Calculated properties

HSE06 + a hydrogenic model with r²SCAN's band mass predicts that N substituting for C in 4H-SiC (site 2b, first coordination shell 4 × Si, average site–Si distance 1.88 Å) (remark: the host's gap may be too narrow; this method missed its lab check) has an E(1+/0) - E_VBM of 3.09 eV and an E_CBM - E(1+/0) of 0.05 eV. Experiment gives SiC (4H, P63mc) a defect level below the conduction band of 0.052 eV (for N, donor) and a defect level below the conduction band of 109 meV (single crystal, for N, donor, cubic site, N_D 1.5e17 cm-3, Hall effect).
ωB97M-V/SMD//B3LYP-D4 gives aqueous Si-O scission with F⁻ as the etching species (Si(OSiH₃)F₂-OSiH₃ cluster for SiO₂) (3 additional explicit water molecules, 1 M etchant, associative mechanism) (remark: this method missed its lab check) a Gibbs free energy of association of the separated reactants into the reactant complex at 25 °C of 15.2 kJ/mol, a free energy of intermediate 1 (adduct) at 25 °C with respect to the separated reactants of -9.1 kJ/mol, a ΔG‡(TS2) with respect to the separated reactants for Si–O bond formation at 25 °C of 12.1 kJ/mol, a Gibbs energy ΔG of the 2nd intermediate (addition complex) relative to the infinitely separated reactants at 25 °C of 5.8 kJ/mol, a G_rel of the 3rd TS (3 H transfers, T = 25 °C, separated reactants as reference) of 47.7 kJ/mol and a relative Gibbs energy of intermediate 3 (adduct, 25 °C, separated reactants = 0) of 30.1 kJ/mol.
PBEsol ΔSCF on r²SCAN+rVV10 geometries predicts that a surface In atom (bonded to 4 O, and to N of the adsorbate; 1.1 Å below the adsorbate-free surface's top heavy atom) beside intact adsorbed Hf(NMe2)4 on bare a-InGaZnO₄ (at a coverage of 0.86/nm²) (remark: its lab check passed, but had no case like this; one small patch, and a learned potential made the glass; partly dissociated, with a bond stretched by over 18%; its calibration, in a metal, may not carry over) has an In 3d5/2 core ionization energy (relative to the vacuum level of the surface with no adsorbate, calibrated using one experimental peak) of 450.02 eV.
r²SCAN gives La diffusion by exchange with a vacancy in Ir (space group Fm3̄m, cubic) (substitutional on the Ir site, paired with V_Ir) a Bader charge on La in the most stable configuration of 1.32 e, a magnetic moment of La in the lowest-energy state of 0.0 Bohr magnetons, a ΔV_rel (ground state) of 6.7 Å³ and a minimum La-Ir distance in the ground state of 2.56 angstrom.
HSE06 on r²SCAN geometries gives an O atom (bonded to 1 Ga and 3 Zn; 3.49 Å from the defect) at interstitial H (charge -1; as a hydroxyl; nearest metals Zn at 2.3 Å, Zn at 2.4 Å, Ga at 2.6 Å, Ga at 2.6 Å and Ga at 2.9 Å) in amorphous Ga-Zn-O with Ga:Zn = 1:2 (remark: such values missed their lab check; a learned potential made the glass; metals trap two of the electrons, and in HSE06 such forms are almost never as stable as charge +1; the sign means little, as η is near 1) a nuclear quadrupole coupling constant C_Q of ¹⁷O of -3.01 MHz.
r²SCAN predicts that MgO (space group Fm-3m) (in shear on (001) along [110], other stresses relaxed) has a true stress in shear at 21% strain of 25.1 GPa, a true stress in shear at 24.5% strain of 25.6 GPa, a true stress in shear at 26.2% strain of 25.3 GPa and a true stress in shear at 28% strain of 24.5 GPa.
r²SCAN+rVV10 predicts that CoCp(CO)2 adsorbed on α-quartz SiO2(0001) with 9.7 geminal silanols per nm² (coverage 0.70 per nm², intact) has an E_def(surface) of 0.03 eV, an E_def(adsorbate) of 0.01 eV, an adsorbate-surface interaction energy E_int at the adsorbed geometry of -0.58 eV and a nonlocal correlation contribution to the adsorption energy (dispersion) of -0.36 eV.
rev-vdW-DF2 gives a GaS monolayer on a polar CuInP₂S₆ monolayer (√3×√3 GaS on the Cu-free side of the 1×1 polar layer, rotated 30°, polar layer strained to match and polarized away from the interface) (remark: not checked against measurements) an E_VBM − E_vac (top side) of -6.353 eV and a conduction-band minimum (CBM) measured from the upper-surface vacuum level of -5.109 eV.
r²SCAN molecular dynamics predicts that one impact of a neutral 5 eV H atom on (2×1)-reconstructed silicon (100) surface with one bromine atom bonded to each dimer atom (incident along the normal, aimed at a point 0.1 Å from the highest Si atom, on a line that passes 0.77 Å from Br 2.1 Å above the top and 0.10 Å from Si at the top, slab at 0 K) (remark: the total energy wasn't well conserved; one trajectory, not a mean) has a maximum recoil energy of any Si target atom of 0.34 eV and a maximum recoil energy of any Br target atom of 0.17 eV.
rev-vdW-DF2 gives CH3C(CH2)OH adsorbed on Cu(111) a closest C(ads)–Cu(surf) contact of 2.31 angstrom, a longest C-C bond length in the adsorbate of 1.49 angstrom and a length of the C–O bond in the adsorbed state of 1.35 angstrom.
B2GP-PLYP-D3(BJ)//ωB97X-D3(BJ) predicts that the gas-phase dissociative electron attachment e⁻ + HfCl(OMe)2 → Hf(OMe)2⁻ + Cl (remark: not checked against measurements) has a minimum energy thermochemically required for the reaction at 0 K of 4.98 eV.
r²SCAN+rVV10 gives polar orthorhombic (Pca21) HfO₂ with Mg on 3.12% of the cation sites and compensating vacancies on 1.56% of the O sites ((001) film, equibiaxial strain +1%, one SQS realization, cell contents Hf₃₁MgO₆₃) (remark: not checked against measurements) a cell length a of 5.275 angstrom, a b-axis lattice parameter of 5.065 angstrom and a c-axis lattice constant of 5.025 angstrom.
PBEsol gives anatase-phase TiO₂ in which 1 N and 1 F replace O atoms in a cell of 8 formula units (lowest arrangement found, stress-free, space group Cmm2, the ideal anatase cell's axes a ≤ b) (remark: not checked against measurements) an a-axis length of 3.775 angstrom, a unit cell parameter b of 3.806 angstrom, a c lattice parameter of 9.543 angstrom and a formula-unit volume of 34.29 Å³.
r²SCAN+rVV10 predicts that supported Ta_4 cluster on bare β-phase Mo₂N(001) (lowest-energy geometry found, no chemical reaction with the support) (remark: this method missed its lab check; rests on an intact structure that is metastable against reacting with the surface; the slab's magnetism may be an artefact) has an energy gain per atom on clustering of isolated adatoms (positive if clustering is favorable) of 0.83 eV, a binding energy of one atom to the rest of the adsorbed cluster, relative to an isolated adatom (positive if bound) of 1.80 eV, an E/atom above the bulk metal of 1.19 eV, an average binding energy per atom of the supported cluster, free-atom reference (positive = bound) of 7.12 eV and a fragmentation energy, N → 2 + 2 atoms, both fragments adsorbed of 2.15 eV.
PBE0-D3(BJ) gives the gas-phase reaction La(hfac)3 + H2O → La(OH)(hfac)2 + Hhfac (hfac: hexafluoroacetylacetonato) (remark: not checked against measurements) a ΔH_rxn at 298 K of 89.8 kJ/mol and an entropy of reaction, ΔS_rxn (T = 298 K, P = 1 bar) of 54 J/(mol K).
B3LYP-D4/C-PCM gives the first intermediate in the aqueous cleavage of the Si-O bond of Si(OSiH3)2(NH2)-OSiH3 (a cluster model of silicon oxynitride) by HF with H3O⁺ (3 further explicit waters, etchant at 1 mol/L, its parts already together, associative path; at this point: adduct) a d(Si–O) for the bond to the leaving group of 1.668 angstrom, a new Si–F bond length of 1.725 angstrom and an angle between the newly formed bond and the leaving-group bond of 91 °.